free-standing (011) slab of polar orthorhombic (Pca21) ZrO2 with 8 cation layers, polar along c, 1 × (2 N in place of 3 O) on each face of the 38 Å² cell by r2SCAN on r2SCAN+rVV10 geometries (remark: not checked against measurements; includes the effect of the field from its faces' net charge; the bare film is only metastable) => energy of the substituted film plus released H2O minus that of the bare film plus consumed NH3, per 3 O replaced by 2 N 4.109 eV
T-phase (P42/nmc) Hf0.5Zr0.5O2 (110) film with 6 layers of metal ions and vacuum on both sides, indexing cell: 3.6 × 3.6 × 5.2 Å, cation order: alternating Hf/Zr planes, H2O coverage: 4 per 26 Å² cell on each face by r2SCAN on r2SCAN+rVV10 geometries (remark: the same calculation in r2SCAN+rVV10 missed its lab check; the bare film is only metastable) => [E(slab + n H2O) − E(bare slab) − n E(H2O)]/n -1.224 eV
a free-standing (101) film of 8 cation layers cut from polar orthorhombic (Pca21) HfO2, polar axis c, with 4 H2O taken up on each face and 1 × (H⁺ taken off on the positive face and H⁺ added on the negative face) per 36 Å² cell by r2SCAN+rVV10 (remark: not checked against measurements; the bare film is only metastable) => reaction energy ΔE_rxn for H2O uptake (per cell, bare-film reference, negative if downhill) -13.037 eV